the reaction Mo(C6H6)2(g) + 6 H2(g) → Mo(s) + 6 C2H4(g) by rev-vdW-DF2 (remark: this method missed its lab check, putting depositions too far uphill) -> ΔEel for the reaction -0.09 eV, thermodynamic driving force as ΔG of reaction at 200 °C, each gas at 1 bar 0.18 eV, thermodynamic driving force as ΔG of reaction at 300 °C, each gas at 1 bar 0.07 eV, thermodynamic driving force as ΔG of reaction at 400 °C, each gas at 1 bar -0.02 eV
the reaction NbI5(g) + 13/2 Si2H6(g) → NbSi2(s) + 5/4 SiI4(g) + 39/4 SiH4(g) by r2SCAN+rVV10//rev-vdW-DF2 (remark: this method missed its lab check, putting depositions too far uphill) -> ΔEel for the reaction -2.77 eV, thermodynamic driving force as ΔG of reaction at 200 °C, each gas at 1 bar -4.33 eV, thermodynamic driving force as ΔG of reaction at 300 °C, each gas at 1 bar -4.61 eV, thermodynamic driving force as ΔG of reaction at 400 °C, each gas at 1 bar -4.88 eV
reaction Co(iPr-amd)2(g) + 4 SiH3Cl(g) → CoSi2(s) + 2 CH3CCH(g) + 2 SiCl2(g) + 4 CH3CN(g) + C2H4(g) + 11 H2(g), iPr-amd: N,N'-diisopropylacetamidinate by RPBE//rev-vdW-DF2 (remark: this method missed its lab check, putting depositions too far uphill) -> ΔEel for the reaction 9.18 eV, thermodynamic driving force as ΔG of reaction at 200 °C, each gas at 1 bar -2.99 eV, thermodynamic driving force as ΔG of reaction at 300 °C, each gas at 1 bar -5.12 eV, thermodynamic driving force as ΔG of reaction at 400 °C, each gas at 1 bar -7.26 eV
reaction 9 CoSi2(s) + Co(tmeda)Cl2(g) → 1/2 Si3N4(s) + 10 CoSi(s) + 6 SiC(s) + 1/2 SiCl4(g) + 8 H2(g), tmeda: tetramethylethylenediamine by rev-vdW-DF2 (remark: this method missed its lab check, putting depositions too far uphill) -> ΔEel for the reaction -5.91 eV, thermodynamic driving force as ΔG of reaction at 200 °C, each gas at 1 bar -11.36 eV, thermodynamic driving force as ΔG of reaction at 300 °C, each gas at 1 bar -12.13 eV, thermodynamic driving force as ΔG of reaction at 400 °C, each gas at 1 bar -12.90 eV
reaction 1/3 Ru3(CO)12(g) → Ru(s) + 4 CO(g) by rev-vdW-DF2 (remark: this method missed its lab check, putting depositions too far uphill) -> ΔEel for the reaction 3.20 eV, thermodynamic driving force as ΔG of reaction at 200 °C, each gas at 1 bar 0.40 eV, thermodynamic driving force as ΔG of reaction at 300 °C, each gas at 1 bar -0.13 eV, thermodynamic driving force as ΔG of reaction at 400 °C, each gas at 1 bar -0.66 eV
reaction 6 Al(C2H5)3(g) + 1/2 [ScI3]2(g) → Al3Sc(s) + 3 Al(C2H5)2I(g) + 12 C2H4(g) + 6 H2(g) by RPBE//rev-vdW-DF2 (remark: this method missed its lab check, putting depositions too far uphill) -> ΔEel for the reaction 9.09 eV, thermodynamic driving force as ΔG of reaction at 200 °C, each gas at 1 bar -1.47 eV, thermodynamic driving force as ΔG of reaction at 300 °C, each gas at 1 bar -3.32 eV, thermodynamic driving force as ΔG of reaction at 400 °C, each gas at 1 bar -5.16 eV
the reaction Rh(hfac)(CO)2(g) + 1/2 BH3(g) → Rh(s) + 1/2 BH2OC(CF3)(CHC(CF3)(O))(g) + 1/2 Hhfac(g) + 2 CO(g), Hhfac: hexafluoroacetylacetone (enol), hfac: hexafluoroacetylacetonate by RPBE//rev-vdW-DF2 (remark: this method missed its lab check, putting depositions too far uphill) -> ΔEel for the reaction 0.58 eV, thermodynamic driving force as ΔG of reaction at 200 °C, each gas at 1 bar -0.50 eV, thermodynamic driving force as ΔG of reaction at 300 °C, each gas at 1 bar -0.72 eV, thermodynamic driving force as ΔG of reaction at 400 °C, each gas at 1 bar -0.93 eV
reaction 5/8 Mo3Si(s) + SiH2Cl2(g) → 3/8 Mo5Si3(s) + 1/2 SiCl4(g) + H2(g) by RPBE//rev-vdW-DF2 (remark: not checked against measurements) -> ΔEel for the reaction -0.33 eV, thermodynamic driving force as ΔG of reaction at 200 °C, each gas at 1 bar -0.52 eV, thermodynamic driving force as ΔG of reaction at 300 °C, each gas at 1 bar -0.55 eV, thermodynamic driving force as ΔG of reaction at 400 °C, each gas at 1 bar -0.58 eV
overall reaction MoCl4(g) + 4 SiH3CH3(g) = MoSi2(s) + 2 SiCl2(g) + 6 H2(g) + 4 CH3(g) by optB88-vdW//rev-vdW-DF2 (remark: this method missed its lab check, putting depositions too far uphill) -> ΔEel for the reaction 7.60 eV, thermodynamic driving force as ΔG of reaction at 200 °C, each gas at 1 bar 2.75 eV, thermodynamic driving force as ΔG of reaction at 300 °C, each gas at 1 bar 1.89 eV, thermodynamic driving force as ΔG of reaction at 400 °C, each gas at 1 bar 1.01 eV
reaction Ru(CH3)Cp(CO)2(g) → Ru(s) + 5 C(s) + CO2(g) + 2 CH4(g) by optB88-vdW//rev-vdW-DF2 (remark: this method missed its lab check, putting depositions too far uphill) -> ΔEel for the reaction -3.62 eV, thermodynamic driving force as ΔG of reaction at 200 °C, each gas at 1 bar -4.58 eV, thermodynamic driving force as ΔG of reaction at 300 °C, each gas at 1 bar -4.77 eV, thermodynamic driving force as ΔG of reaction at 400 °C, each gas at 1 bar -4.94 eV
the reaction 4 Ru(tmm)(CO)3(g) + 95/3 Al(CH3)3(g) + 16/3 H2(g) → Ru4Al13(s) + 56/3 AlH(CH3)2(g) + 8 C2H2(g) + 12 CO(g) + 173/3 CH3(g), tmm: trimethylenemethane by r2SCAN+rVV10//rev-vdW-DF2 (remark: this method missed its lab check, putting depositions too far uphill) -> ΔEel for the reaction 123.27 eV, thermodynamic driving force as ΔG of reaction at 200 °C, each gas at 1 bar 78.08 eV, thermodynamic driving force as ΔG of reaction at 300 °C, each gas at 1 bar 70.17 eV, thermodynamic driving force as ΔG of reaction at 400 °C, each gas at 1 bar 62.34 eV
reaction Ni(iPr-dad)2(g) + 3 SiH2I2(g) → NiSi2(s) + 2 CH3CN(g) + SiI2(g) + 5 C2H2(g) + 2 HCN(g) + 8 H2(g) + 4 HI(g), iPr-dad: 1,4-diisopropyl-1,4-diazabutadiene by RPBE//rev-vdW-DF2 (remark: this method missed its lab check, putting depositions too far uphill) -> ΔEel for the reaction 19.25 eV, thermodynamic driving force as ΔG of reaction at 200 °C, each gas at 1 bar 4.14 eV, thermodynamic driving force as ΔG of reaction at 300 °C, each gas at 1 bar 1.52 eV, thermodynamic driving force as ΔG of reaction at 400 °C, each gas at 1 bar -1.12 eV
reaction 1/2 [RhCl(CO)2]2(g) + 4/3 SiH3CH3(g) → RhSi(s) + 1/3 SiHCl3(g) + 2 CO(g) + 11/6 H2(g) + 4/3 CH3(g) by RPBE//rev-vdW-DF2 (remark: this method missed its lab check, putting depositions too far uphill) -> ΔEel for the reaction 2.10 eV, thermodynamic driving force as ΔG of reaction at 200 °C, each gas at 1 bar -0.48 eV, thermodynamic driving force as ΔG of reaction at 300 °C, each gas at 1 bar -0.94 eV, thermodynamic driving force as ΔG of reaction at 400 °C, each gas at 1 bar -1.41 eV
the reaction Ir(EtCp)(cod)(g) + SiHCl3(g) + 7/2 H2(g) → IrSi(s) + cyclo[C(CHCH3)CHCHCHCH](g) + 2 C2H4(g) + C2H2(g) + 2 CH4(g) + 3 HCl(g), cod: 1,5-cyclooctadiene by optB88-vdW//rev-vdW-DF2 (remark: this method missed its lab check, putting depositions too far uphill) -> ΔEel for the reaction 3.00 eV, thermodynamic driving force as ΔG of reaction at 200 °C, each gas at 1 bar -0.25 eV, thermodynamic driving force as ΔG of reaction at 300 °C, each gas at 1 bar -0.93 eV, thermodynamic driving force as ΔG of reaction at 400 °C, each gas at 1 bar -1.59 eV
reaction 2 Co(acac)2(g) + 9 Al(N(CH3)2)3(g) → Co2Al9(s) + 4 CH3CHCH2(g) + 19 CH3NCH2(g) + 4 C2H4(g) + 8 HCN(g) + 8 CO(g) + 47/2 H2(g), acac: acetylacetonate by r2SCAN+rVV10//rev-vdW-DF2 (remark: this method missed its lab check, putting depositions too far uphill) -> ΔEel for the reaction 63.35 eV, thermodynamic driving force as ΔG of reaction at 200 °C, each gas at 1 bar 15.98 eV, thermodynamic driving force as ΔG of reaction at 300 °C, each gas at 1 bar 7.76 eV, thermodynamic driving force as ΔG of reaction at 400 °C, each gas at 1 bar -0.48 eV
the reaction 1/2 [IrCl3]2(g) + 1/2 B2H6(g) → Ir(s) + BCl3(g) + 3/2 H2(g) by optB88-vdW//rev-vdW-DF2 (remark: this method missed its lab check, putting depositions too far uphill) -> ΔEel for the reaction -3.15 eV, thermodynamic driving force as ΔG of reaction at 200 °C, each gas at 1 bar -4.15 eV, thermodynamic driving force as ΔG of reaction at 300 °C, each gas at 1 bar -4.32 eV, thermodynamic driving force as ΔG of reaction at 400 °C, each gas at 1 bar -4.49 eV
reaction 2 PtCl2(CO)2(g) + 2 SiH2I2(g) → Pt2Si(s) + SiCl4(g) + 4 CO(g) + 2 H2(g) + 2 I2(g) by optB88-vdW//rev-vdW-DF2 (remark: this method missed its lab check, putting depositions too far uphill) -> ΔEel for the reaction -0.40 eV, thermodynamic driving force as ΔG of reaction at 200 °C, each gas at 1 bar -3.46 eV, thermodynamic driving force as ΔG of reaction at 300 °C, each gas at 1 bar -4.03 eV, thermodynamic driving force as ΔG of reaction at 400 °C, each gas at 1 bar -4.60 eV
reaction NiCp(NO)(g) + 4 Al(CH3)3(g) → NiAl3(s) + AlCp(g) + HCN(g) + CO(g) + 5/2 H2(g) + 10 CH3(g) by optB88-vdW//rev-vdW-DF2 (remark: this method missed its lab check, putting depositions too far uphill) -> ΔEel for the reaction 18.29 eV, thermodynamic driving force as ΔG of reaction at 200 °C, each gas at 1 bar 10.53 eV, thermodynamic driving force as ΔG of reaction at 300 °C, each gas at 1 bar 9.19 eV, thermodynamic driving force as ΔG of reaction at 400 °C, each gas at 1 bar 7.87 eV
reaction Ru(EtCp)2(g) + Al(CH3)3(g) → RuAl(s) + 17/7 cyclo[C(CHCH3)CHCHCHCH](g) + 53/14 H2(g) by rev-vdW-DF2 (remark: this method missed its lab check, putting depositions too far uphill) -> ΔEel for the reaction 2.72 eV, thermodynamic driving force as ΔG of reaction at 200 °C, each gas at 1 bar -0.50 eV, thermodynamic driving force as ΔG of reaction at 300 °C, each gas at 1 bar -1.02 eV, thermodynamic driving force as ΔG of reaction at 400 °C, each gas at 1 bar -1.55 eV
reaction Ni(iPr-dad)2(g) + 25/2 AlH(CH3)2(g) → NiAl(s) + 23/2 AlH2(CH3)(g) + 17/2 CH3CCH(g) + 4 HCN(g) + 12 H2(g), iPr-dad: 1,4-diisopropyl-1,4-diazabutadiene by rev-vdW-DF2 (remark: this method missed its lab check, putting depositions too far uphill) -> ΔEel for the reaction 32.70 eV, thermodynamic driving force as ΔG of reaction at 200 °C, each gas at 1 bar 13.80 eV, thermodynamic driving force as ΔG of reaction at 300 °C, each gas at 1 bar 10.69 eV, thermodynamic driving force as ΔG of reaction at 400 °C, each gas at 1 bar 7.60 eV
reaction TiBr4(g) + Si2Cl6(g) + 5 H2(g) → TiSi2(s) + 4 HBr(g) + 6 HCl(g) by RPBE//rev-vdW-DF2 (remark: this method missed its lab check, putting depositions too far uphill) -> ΔEel for the reaction 7.20 eV, thermodynamic driving force as ΔG of reaction at 200 °C, each gas at 1 bar 5.00 eV, thermodynamic driving force as ΔG of reaction at 300 °C, each gas at 1 bar 4.55 eV, thermodynamic driving force as ΔG of reaction at 400 °C, each gas at 1 bar 4.12 eV
the reaction Co(CO)3(NO)(g) + 5/2 H2(g) → Co(s) + 3 CO(g) + NH3(g) + H2O(g) by optB88-vdW//rev-vdW-DF2 (remark: this method missed its lab check, putting depositions too far uphill) -> ΔEel for the reaction -0.34 eV, thermodynamic driving force as ΔG of reaction at 200 °C, each gas at 1 bar -1.22 eV, thermodynamic driving force as ΔG of reaction at 300 °C, each gas at 1 bar -1.46 eV, thermodynamic driving force as ΔG of reaction at 400 °C, each gas at 1 bar -1.70 eV
reaction Rh(EtCp)(cod)(g) → Rh(s) + 39/4 C(s) + 21/4 CH4(g), cod: 1,5-cyclooctadiene by optB88-vdW//rev-vdW-DF2 (remark: this method missed its lab check, putting depositions too far uphill) -> ΔEel for the reaction -5.59 eV, thermodynamic driving force as ΔG of reaction at 200 °C, each gas at 1 bar -8.63 eV, thermodynamic driving force as ΔG of reaction at 300 °C, each gas at 1 bar -9.19 eV, thermodynamic driving force as ΔG of reaction at 400 °C, each gas at 1 bar -9.73 eV
Co(CO)4(g) + SiH2Cl2(g) → CoSi(s) + 4 CO(g) + 2 HCl(g) by optB88-vdW//rev-vdW-DF2 (remark: this method missed its lab check, putting depositions too far uphill) -> ΔEel for the reaction 2.80 eV, thermodynamic driving force as ΔG of reaction at 200 °C, each gas at 1 bar 0.17 eV, thermodynamic driving force as ΔG of reaction at 300 °C, each gas at 1 bar -0.33 eV, thermodynamic driving force as ΔG of reaction at 400 °C, each gas at 1 bar -0.83 eV